Computed values

Crystal; Space group; System; Functional; Remark; Result
monoclinic MgSiN2; Cm, no. 8; -; PET-MAD-S 1.6 (machine-learned potential); -; volume 10.6 Å³ per atom
orthorhombic YSc2AlN4; Cmmm, no. 65; under biaxial strain of +2.4% in the (010) plane; DFT (PBEsol); -; "energy relative to the unstrained cell 13.22 meV/atom; mean in-plane stress, positive in tension 7.410 GPa"
monoclinic Mo3Ir; P2/m, no. 10; -; DFT (PBEsol); -; volume 15.0 Å³ per atom
Ba2Zn2AsSbF2; P4mm; -0.5% uniaxial strain along [100]; DFT-LDA; -; "energy relative to the unstrained cell 0.080 meV/atom; uniaxial stress, positive in tension -0.327 GPa"
hexagonal CaRh3SnGe; P-6m2, no. 187; -; hybrid DFT (HSE06); -; volume 18.4 Å³ per atom
triclinic Ba2Ga2TaNbO10; P-1, no. 2; under biaxial strain of +1.2% in the (001) plane; DFT (PBEsol); -; calculated band gap 3.13 eV
AlScZr2; P4mm; -; DFT-LDA; -; formation energy -0.24 eV per atom
hexagonal LaAlCO; P63mc, no. 186; -; DFT (PBEsol); -; "hole mass (harmonic mean over directions) 1.392 m_e; shear modulus (Hill average) 69.12 GPa; Young's modulus (Hill average) 177.4 GPa; elastic constant C11 215.6 GPa; elastic constant C12 91.89 GPa"
rhombohedral InAl3P2As2; R3m, no. 160; -; SOGGA; -; "mean electronic relative permittivity 9.725; long-wavelength refractive index (mean over directions) 3.118; birefringence (extraordinary less ordinary index) 0.019"
Cu3Au-type PtNi3; -; biaxially strained by +1.5% in the (001) plane, cell otherwise fixed; DFT (PBEsol); -; "density of states within about 0.2 eV of the Fermi level 1.634 states/eV per atom; mean Fermi velocity 2.543 10⁵ m/s; spin polarisation near the Fermi level -65.79 %; largest spin moment on one atom 0.738 μB; energy relative to the unstrained cell 8.234 meV/atom; mean in-plane stress, positive in tension 7.221 GPa"
InSiTe3; C2/m; -; rVV10; -; lowest optical phonon at the zone centre (negative if imaginary) 31.22 cm⁻¹
rhombohedral In3Al2AsSb4; R3m, no. 160; P = 3 GPa; DFT (r2SCAN); -; lowest optical phonon at the zone centre (negative if imaginary) 25.57 cm⁻¹
tetragonal LaY2O4I; P4/mmm, no. 123; -; mBEEF; -; mean electron effective mass 0.81 electron masses
TlF; P4/nmm; at 2 GPa; r²SCAN+rVV10; without LO-TO splitting; highest zone-center phonon frequency 244 cm⁻¹
tetragonal Sc2MnNiAu8; I4/mmm, no. 139; -; v2-sregTM; -; calculated band gap 0.00 eV
orthorhombic LaTeCl; Pnma, no. 62; -; GW (G₀W₀@r²SCAN); -; calculated smallest direct gap 2.028 eV
orthorhombic Li2SnSe3; Imm2, no. 44; -; SG4; -; hole mass (harmonic mean over directions) 1.097 m_e
orthorhombic Co4CuAgAl2; Cmmm, no. 65; under biaxial strain of +3% in the (001) plane; EAM (force field); -; lowest optical phonon at the zone centre (negative if imaginary) 59.51 cm⁻¹
trigonal InGa5P3Sb3; P3m1, no. 156; P = 2 GPa; DFT (r2SCAN); -; "lattice constant a 4.082 Å; lattice constant c 20.45 Å; density 5.187 g/cm³; mean distance to the nearest neighbour 2.468 Å; shortest distance from Sb to its first shell of neighbours 2.556 Å; longest distance from Sb to its first shell of neighbours 2.696 Å"
NbSTe; P3m1; on the lattice of VSTe; rVV10; -; lowest optical phonon at the zone centre (negative if imaginary) 26.10 cm⁻¹
monoclinic SrCa4CdSe6; C2/m, no. 12; -; DFT (r2SCAN); -; "lattice constant a 7.270 Å; lattice constant b 12.70 Å; lattice constant c 7.266 Å; density 4.368 g/cm³; mean distance to the nearest neighbour 2.917 Å; β of the conventional cell 109.0 °"
Cs2TeF4Cl2; I4/mmm; -; PET-MAD-S 1.6 (machine-learned potential); -; volume 30.2 Å³ per atom
SnGe5; Imm2; +4.5% biaxial strain in the (010) plane, other dimensions held; LDA+SOC; -; density of states within about 0.2 eV of the Fermi level 0.086 states/eV per atom
tetragonal W2MoB2; P4/mbm, no. 127; -; DFT (PBEsol); -; "lowest optical phonon at the zone centre (negative if imaginary) 110.4 cm⁻¹; resistivity from phonons at 300 K (in the basal plane) 17.23 μΩ cm; resistivity from phonons at 300 K (along c) 27.30 μΩ cm; electron-phonon coupling constant λ 0.594; electrons' mean free path at 300 K 5.356 nm"
monoclinic Mg3Te2S; Cc, no. 9; -; hybrid DFT (HSE06); -; calculated band gap 3.17 eV
CsKIn2O2; Cm; +3.6% shear strain between [001] and [010]; optB88-vdW; -; calculated smallest direct gap 1.406 eV
cubic LiMgPtP; F-43m, no. 216; -; rev-vdW-DF2; without LO-TO splitting; highest zone-center phonon frequency 356 cm⁻¹
hexagonal Rh3Al; P63/mmc, no. 194; -; DFT-LDA; -; volume 13.3 Å³ per atom
hexagonal Ni3In2Bi; P6/mmm, no. 191; -; SCAN+rVV10; -; density of states within about 0.2 eV of the Fermi level 0.654 states/eV per atom
Cd2Hg2SSeTe2; Cmm2; -; DFT (r2SCAN); -; "lattice constant a 8.928 Å; lattice constant b 8.946 Å; lattice constant c 6.257 Å; density 6.594 g/cm³; mean distance to the nearest neighbour 2.661 Å"
tetragonal NaBSiS4; I-4, no. 82; -; DFT (PBEsol); doubtful; mean electron effective mass 0.71 electron masses
CaRhSi5; P4/mmm; -; DFT (PBEsol); -; calculated band gap 0.00 eV